Simulation summary

rock-salt SiC (space group Fm-3m); GFN1-xTB (tight binding); relative total energy (R3m phase taken as zero) 826.6 meV atom⁻¹